Computed values

CaGeSiZn2 (space group Cmcm) / GGA-PBEsol (remark: doubtful: it relaxed to a cell whose proportions differ from the given one's by over 8%) / ΔHf -0.34 eV per atom
FH2MgRb (space group P4/mmm) / RPA@r2SCAN / ΔHf -1.39 eV per atom
InMgS4SnTl (space group I222) / HSE / ΔHf -0.67 eV per atom
Mg2Pd2Sc (space group C2/m) / r²SCAN / ΔHf -0.63 eV per atom
AlO4W (space group Cmmm) / GGA-PBEsol / ΔHf -2.54 eV per atom
GeSSe (space group P3m1) / r2SCAN+D3(BJ) / ΔHf -0.25 eV per atom
PdRb2SSe (space group C2/m) / GGA-PBEsol / ΔHf -0.91 eV per atom
IrNaS2 (space group P-3m1) / GAM / ΔHf -0.46 eV per atom
ordered Mg0.5Cd0.5Se (space group Pmc2_1) / LAK (remark: doubtful: it includes the strain energy of another functional's geometry) / ΔHf -1.12 eV per atom
AlC3W8 (space group P422) / MS2 (remark: doubtful: it includes the strain energy of another functional's geometry) / ΔHf 0.45 eV per atom
NbScV4 (space group F-43m) / r²SCAN / ΔHf 0.15 eV per atom
KVCl6 (space group F-43m) / MS2 (remark: doubtful: it includes the strain energy of another functional's geometry) / ΔHf -1.33 eV per atom